compound & space group & system & method & remark & E_vac − E_VBM [eV] \\
\hline
rock-salt lithium chloride & - & (110) surface, 14.3-Å-thick slab & r²SCAN & - & 7.05 \\
Hf₆Te₅SeS₆ & - & 2D sheet & GGA-PBE & - & 5.17 \\
Al₆As₅P & P31m & (101̄0) surface, 18.1-Å-thick slab & GGA-PBE & - & 5.34 \\
beta-stannous fluoride & P2₁2₁2₁ & (001) surface, 16.5-Å-thick slab & GGA-PBE & doubtful: the cells may differ in a second way, such as a distortion that only some of them made, so their differences needn't come from the stated change & 5.69 \\
Al₆As₄SbP & Cm & (010) surface, 6.1-Å-thick slab & GGA-PBE & - & 5.11 \\
MgPb4SnS6 & P2/m & (110) surface, 10.8 Å film & GGA-PBE & - & 4.64 \\
orthorhombic magnesium germanium nitride & - & (010) surface, 10.0-Å-thick slab & PBE+D3 & - & 5.30 \\
HfTiO4 & C2 & (100) surface, 4.9 Å film & HSEsol & - & 9.19 \\